At the transition-state theory on RPBE with PBEsol's prefactor level, a single Mo adatom on Ru(0001) with Mg in a quarter of its top layer (remark: not checked against measurements; the added element's arrangement is assumed) shows a rate per path of hopping in the easiest direction (25 °C) of 1.2e-26 s⁻¹ and a rate per path of hopping in the easiest direction (100 °C) of 6.8e-19 s⁻¹.
At the transition-state theory on r2SCAN+rVV10 with PBEsol's prefactor level, a single Au adatom on Rh(111) under 1.5% of biaxial compression (remark: not checked against measurements; the slab's magnetism may be an artefact) shows a rate per path of hopping in the easiest direction (25 °C) of 8.9e+09 s⁻¹ and a rate per path of hopping in the easiest direction (100 °C) of 2.4e+10 s⁻¹.
At the transition-state theory on PBEsol with r2SCAN+rVV10's prefactor level, one adsorbed H atom on an Nb(110) substrate (remark: the same calculation in r2SCAN+rVV10 missed its lab check on barriers) shows a rate per path of hopping in the easiest direction (25 °C) of 2e+08 s⁻¹, a rate per path of hopping in the easiest direction (100 °C) of 1.9e+09 s⁻¹, a rate per path of hopping in the easiest direction (250 °C) of 2.6e+10 s⁻¹ and a rate per path of hopping in the easiest direction (400 °C) of 1.1e+11 s⁻¹.
According to transition-state theory on HSE06//r2SCAN+rVV10 with r2SCAN+rVV10's prefactor, a single Pt adatom on Si(111), with one F on each top Si atom (remark: the same calculation in r2SCAN+rVV10 missed its lab check on barriers; the adatom is metastable, as it's lower once it enters or rearranges the surface; it lies within the top layers, so is no ordinary adatom; the saddle lies beneath the surface; an idealized termination) has a rate per path of hopping in the easiest direction (25 °C) of 2200 s⁻¹, a rate per path of hopping in the easiest direction (100 °C) of 140000 s⁻¹, a rate per path of hopping in the easiest direction (250 °C) of 1.7e+07 s⁻¹ and a rate per path of hopping in the easiest direction (400 °C) of 2.4e+08 s⁻¹.
According to transition-state theory on HSE06//r2SCAN+rVV10 with r2SCAN+rVV10's prefactor, In/1T-PtSe2 monolayer (single adatom) (remark: the same calculation in r2SCAN+rVV10 missed its lab check on barriers; may depend on the cell and k-mesh) has a rate per path of hopping in the easiest direction (25 °C) of 1.6e+10 s⁻¹ and a rate per path of hopping in the easiest direction (100 °C) of 4e+10 s⁻¹.
At the transition-state theory on r2SCAN+rVV10 with PBEsol's prefactor level, one adsorbed F atom on an Zr(0001) substrate (remark: this method missed its lab check on barriers; the slab's magnetism may be an artefact) shows a rate per path of hopping in the easiest direction (25 °C) of 120000 s⁻¹, a rate per path of hopping in the easiest direction (100 °C) of 4.1e+06 s⁻¹, a rate per path of hopping in the easiest direction (250 °C) of 2.2e+08 s⁻¹ and a rate per path of hopping in the easiest direction (400 °C) of 2.1e+09 s⁻¹.
At the transition-state theory on r2SCAN+rVV10 level, one adsorbed Cr atom on an Ta(110) substrate (remark: this method missed its lab check on barriers) shows a rate per path of hopping in the easiest direction (25 °C) of 7.5e+07 s⁻¹, a rate per path of hopping in the easiest direction (100 °C) of 5.7e+08 s⁻¹, a rate per path of hopping in the easiest direction (250 °C) of 5.8e+09 s⁻¹ and a rate per path of hopping in the easiest direction (400 °C) of 2.1e+10 s⁻¹.
According to transition-state theory on HSE06//r2SCAN+rVV10 with r2SCAN+rVV10's prefactor, a single In atom adsorbed on monolayer MoTe2 (remark: the same calculation in r2SCAN+rVV10 missed its lab check on barriers; only a scale, as the barrier is under 3 kT) has a rate per path of hopping in the easiest direction (400 °C) of 1.3e+11 s⁻¹.
According to transition-state theory on PBEsol with r2SCAN+rVV10's prefactor, one adsorbed Mn atom on an Ag(110) substrate (remark: the same calculation in r2SCAN+rVV10 missed its lab check on barriers) has a rate per path of hopping in the easiest direction (25 °C) of 7.4e+08 s⁻¹, a rate per path of hopping in the easiest direction (100 °C) of 3.6e+09 s⁻¹, a rate per path of hopping in the easiest direction (250 °C) of 2.1e+10 s⁻¹ and a rate per path of hopping in the easiest direction (400 °C) of 5.8e+10 s⁻¹.
According to transition-state theory on RPBE with r2SCAN+rVV10's prefactor, an isolated Cu adatom on Pt(111) covered with 0.25 ML of N (remark: not checked against measurements; the added element's arrangement is assumed) has a rate per path of hopping in the easiest direction (25 °C) of 1.9e+09 s⁻¹, a rate per path of hopping in the easiest direction (100 °C) of 8.2e+09 s⁻¹, a rate per path of hopping in the easiest direction (250 °C) of 4.4e+10 s⁻¹ and a rate per path of hopping in the easiest direction (400 °C) of 1.1e+11 s⁻¹.
At the transition-state theory on RPBE with r2SCAN+rVV10's prefactor level, a lone W atom adsorbed on Au(111) with both in-plane lattice constants expanded by 3% (remark: not checked against measurements; a lower site may have been missed; the adatom is metastable, as it's lower once it enters or rearranges the surface) shows a rate per path of hopping in the easiest direction (25 °C) of 2.5e+09 s⁻¹, a rate per path of hopping in the easiest direction (100 °C) of 1e+10 s⁻¹, a rate per path of hopping in the easiest direction (250 °C) of 5.4e+10 s⁻¹ and a rate per path of hopping in the easiest direction (400 °C) of 1.3e+11 s⁻¹.
According to transition-state theory on r2SCAN+rVV10, one adsorbed Ge atom on an Mg(0001) substrate (remark: this method missed its lab check on barriers) has a rate per path of hopping in the easiest direction (25 °C) of 9.7e+10 s⁻¹.
According to transition-state theory on PBEsol with r2SCAN+rVV10's prefactor, a single Co adatom on Mo(110) with Ta in a quarter of its top layer (remark: not checked against measurements; functionals disagree on its spin; the added element's arrangement is assumed) has a rate per path of hopping in the easiest direction (25 °C) of 1.5 s⁻¹, a rate per path of hopping in the easiest direction (100 °C) of 430 s⁻¹, a rate per path of hopping in the easiest direction (250 °C) of 270000 s⁻¹ and a rate per path of hopping in the easiest direction (400 °C) of 9.5e+06 s⁻¹.
At the transition-state theory on RPBE with rev-vdW-DF2's prefactor level, a lone niobium adatom on otherwise adsorbate-free β-Mo2N(001) (remark: the same calculation in r2SCAN+rVV10 missed its lab check on barriers; the adatom is metastable, as it's lower once it enters or rearranges the surface) shows a rate per path of hopping in the easiest direction (25 °C) of 290 s⁻¹, a rate per path of hopping in the easiest direction (100 °C) of 29000 s⁻¹, a rate per path of hopping in the easiest direction (250 °C) of 5.6e+06 s⁻¹ and a rate per path of hopping in the easiest direction (400 °C) of 1e+08 s⁻¹.
At the transition-state theory on PBEsol with r2SCAN+rVV10's prefactor level, Ga/1T-PtS2 monolayer (single adatom) (remark: the same calculation in r2SCAN+rVV10 missed its lab check on barriers) shows a rate per path of hopping in the easiest direction (25 °C) of 1.4e+09 s⁻¹, a rate per path of hopping in the easiest direction (100 °C) of 6.1e+09 s⁻¹, a rate per path of hopping in the easiest direction (250 °C) of 3.1e+10 s⁻¹ and a rate per path of hopping in the easiest direction (400 °C) of 7.8e+10 s⁻¹.
At the transition-state theory on RPBE with r2SCAN+rVV10's prefactor level, a single Cu adatom on Al(111) with W in a quarter of its top layer (remark: not checked against measurements; the adatom is metastable, as it's lower once it enters or rearranges the surface; the added element's arrangement is assumed) shows a rate per path of hopping in the easiest direction (25 °C) of 3.3e+06 s⁻¹, a rate per path of hopping in the easiest direction (100 °C) of 4.7e+07 s⁻¹, a rate per path of hopping in the easiest direction (250 °C) of 9.9e+08 s⁻¹ and a rate per path of hopping in the easiest direction (400 °C) of 5.3e+09 s⁻¹.
At the transition-state theory on r2SCAN+rVV10 level, an Y adatom on bare TiN(100) (remark: this method missed its lab check on barriers; the program warned about an electronic state) shows a rate per path of hopping in the easiest direction (25 °C) of 1.9e+08 s⁻¹, a rate per path of hopping in the easiest direction (100 °C) of 1.1e+09 s⁻¹, a rate per path of hopping in the easiest direction (250 °C) of 8.1e+09 s⁻¹ and a rate per path of hopping in the easiest direction (400 °C) of 2.5e+10 s⁻¹.
According to transition-state theory on r2SCAN+rVV10, an isolated Al atom adsorbed on 1L-WSe2 at +1.5% biaxial strain (remark: this method missed its lab check on barriers; may depend on the cell and k-mesh) has a rate per path of hopping in the easiest direction (25 °C) of 1.6e+09 s⁻¹, a rate per path of hopping in the easiest direction (100 °C) of 9.7e+09 s⁻¹, a rate per path of hopping in the easiest direction (250 °C) of 7.4e+10 s⁻¹ and a rate per path of hopping in the easiest direction (400 °C) of 2.3e+11 s⁻¹.
According to transition-state theory on rev-vdW-DF2 with r2SCAN+rVV10's prefactor, an isolated Al atom adsorbed on 1L-WS2 at +3% biaxial strain (remark: the same calculation in r2SCAN+rVV10 missed its lab check on barriers) has a rate per path of hopping in the easiest direction (25 °C) of 3.1e+08 s⁻¹, a rate per path of hopping in the easiest direction (100 °C) of 2.1e+09 s⁻¹, a rate per path of hopping in the easiest direction (250 °C) of 1.9e+10 s⁻¹ and a rate per path of hopping in the easiest direction (400 °C) of 6.3e+10 s⁻¹.
According to transition-state theory on r2SCAN+rVV10, a single Ge adatom on bare TaC(100) (remark: this method missed its lab check on barriers) has a rate per path of hopping in the easiest direction (25 °C) of 360 s⁻¹, a rate per path of hopping in the easiest direction (100 °C) of 31000 s⁻¹, a rate per path of hopping in the easiest direction (250 °C) of 4.8e+06 s⁻¹ and a rate per path of hopping in the easiest direction (400 °C) of 7.9e+07 s⁻¹.
At the transition-state theory on RPBE with rev-vdW-DF2's prefactor level, a single Ag adatom on bare RuAl(110) (remark: the same calculation in r2SCAN+rVV10 missed its lab check on barriers) shows a rate per path of hopping in the easiest direction (25 °C) of 2.3e+08 s⁻¹, a rate per path of hopping in the easiest direction (100 °C) of 1.2e+09 s⁻¹, a rate per path of hopping in the easiest direction (250 °C) of 7.3e+09 s⁻¹ and a rate per path of hopping in the easiest direction (400 °C) of 2e+10 s⁻¹.
At the transition-state theory on RPBE level, one adsorbed Mn atom on an Fe(100) substrate (remark: the same calculation in r2SCAN+rVV10 missed its lab check on barriers; functionals disagree on its spin) shows a rate per path of hopping in the easiest direction (25 °C) of 1.1e+10 s⁻¹ and a rate per path of hopping in the easiest direction (100 °C) of 3e+10 s⁻¹.
At the transition-state theory on rev-vdW-DF2 level, Cl/1T-SnS2 monolayer (single adatom) (remark: the same calculation in r2SCAN+rVV10 missed its lab check on barriers; the prefactor is assumed, and may be tenfold off) shows a rate per path of hopping in the easiest direction (25 °C) of 2.4e+07 s⁻¹, a rate per path of hopping in the easiest direction (100 °C) of 3.7e+08 s⁻¹, a rate per path of hopping in the easiest direction (250 °C) of 9e+09 s⁻¹ and a rate per path of hopping in the easiest direction (400 °C) of 5.6e+10 s⁻¹.
At the transition-state theory on RPBE level, a single F adatom on Ni(100) (remark: the same calculation in r2SCAN+rVV10 missed its lab check on barriers; only a scale, as the barrier is under 3 kT) shows a rate per path of hopping in the easiest direction (400 °C) of 4.6e+11 s⁻¹.